Al6AsSb5(100) surface in C2, monoclinic, film thickness 12.9 Å by HSE12 (remark: doubtful: it includes the strain energy of another functional's geometry) => surface formation energy 0.64 J/m2
AuCsSeTe2 in C2/c, monoclinic, neutral cesium monovacancy (V_Cs), 40-atom supercell, referenced to the pure elements by r2SCAN+rVV10 => E_form 3.54 eV
AlRh2Sc3 in P4/mmm, tetragonal by DFT (r2SCAN) => lattice parameter along the a axis 3.249 angstrom, c 9.933 angstrom, crystal density 5.822 g/cm^3, mean distance to the closest neighbouring atom 2.800 angstrom, min. internuclear distance 2.767 angstrom
Mg2Cd3STe4 in R3m by rSCAN (remark: doubtful: it includes the strain energy of another functional's geometry) => ΔEf -0.80 eV/atom
Ga4Ir2Sc3 in C2/m, monoclinic by PET-MAD-S 1.6 (machine-learned potential) => arithmetic mean of the Voigt and Reuss shear moduli 52.71 GPa, polycrystalline Young's modulus (Hill) 137.6 GPa, ν (Hill average) 0.306, polycrystalline longitudinal elastic wave velocity vl 4.661 km s⁻¹, speed of sound (shear waves, polycrystal) 2.466 km s⁻¹, θD from the mean sound velocity 319.2 K
CaHI, sheet by HSE12 => electron affinity χ 2.18 eV
MgSiO3 in Cm by DFT-PBEsol => theoretical bandgap energy 1.59 eV [lab value: MgSiO3 (enstatite, Pbca): band gap = 8.8 eV (300 K, normal-incidence specular reflectance)]
AlAu2GaZr2 in P-4m2, tetragonal by hybrid DFT (HSE06) => incompressibility 129 GPa